Calculated properties

| Crystal | Space group | System | Theory | Remark | Result |
|---|---|---|---|---|---|
| Rh6Nb7 | R-3m, no. 166 | (10-11) face, film 13.3 angstroms in thickness | HSE06 hybrid DFT | - | theoretical energy gap 0.00 eV |
| Pd7Ti3 | C2/m, no. 12 | (100) face, film 20.6 angstroms in thickness | BEEF-vdW | doubtful: it includes the strain energy of another functional's geometry | E_surf 1.86 J m⁻² |